First-principles data

formula, case, theory, remark, result
amorphous Ga-Zn-O with Ga:Zn = 1:2, O atom (of those within 4 Å) whose 1s level changes most at interstitial H (charge -1), r2SCAN ΔSCF, not checked against measurements; a learned potential made the glass; some sites include a lasting rearrangement of the glass; most sites probably have a lower form, 1σ spread of the O 1s core-level binding-energy shift over 29 sites 0.43 eV
a-InGaZnO4 (cooling rate 270 K/ps), hydroxyl's O at interstitial H (charge -1; with two electrons trapped on metals), HSE06 ΔSCF on r2SCAN geometries, a learned potential made the glass; some sites may ionize in a larger cell; some sites aren't minima in HSE06; most sites include a lasting rearrangement of the glass; most sites are probably less stable than at charge +1, 1σ spread of the O 1s core-level binding-energy shift over 34 sites 0.54 eV